PBEsol gives the HfS$_{4}$Zr(010) surface in P2$_{1}$/m, #11 (slab thickness = 7.5 Å) a mean nearest-neighbour distance of 2.429 Å, a slab thickness between the outermost nuclei of 6.678 Å and a minimum nearest-neighbour distance of 2.366 Å.

PBE gives the KMgSb(100) surface in P4/nmm, #129 (slab thickness = 14.5 Å) a mean nearest-neighbour distance of 3.108 Å, a slab thickness between the outermost nuclei of 12.22 Å and a minimum nearest-neighbour distance of 2.780 Å.

PBE gives a (001) slab of aluminum phosphate (AlPO$_{4}$) in P2$_{1}$, #4 (slab thickness = 4.5 Å) a mean nearest-neighbour distance of 1.577 Å, a slab thickness between the outermost nuclei of 2.415 Å and a minimum nearest-neighbour distance of 1.533 Å.

PBEsol gives the (11-20) surface of TiMoN2 in P-6m2 (7.0 Å film) a mean nearest-neighbour distance of 1.980 Å, a slab thickness between the outermost nuclei of 5.630 Å and a minimum nearest-neighbour distance of 1.936 Å.

PBE predicts that the (100) surface of TaWGe2Si2 in C2/m (12.3 Å film) has a mean nearest-neighbour distance of 2.640 Å, a slab thickness between the outermost nuclei of 11.00 Å and a minimum nearest-neighbour distance of 2.540 Å.

PBEsol gives the Al$_{2}$InN$_{4}$Sc(11$\bar{2}$0) surface in P3m1, #156 (slab thickness = 8.3 Å) a mean nearest-neighbour distance of 1.931 Å, a slab thickness between the outermost nuclei of 7.070 Å and a minimum nearest-neighbour distance of 1.791 Å.

r2SCAN gives the Hg$_{2}$K(110) surface in Imma, #74 (slab thickness = 8.6 Å) a mean nearest-neighbour distance of 3.204 Å, a slab thickness between the outermost nuclei of 7.957 Å and a minimum nearest-neighbour distance of 3.025 Å.

r²SCAN+D3(BJ) gives a free-standing 2D crystal of S$_{4}$SnZr in P2/m, #10 (layer number N = 1) a mean nearest-neighbour distance of 2.557 Å, a thickness d from the bottommost to the topmost atom of 2.917 Å, a unit-cell edge length a of 3.657 Å and a lattice parameter b of 6.412 Å.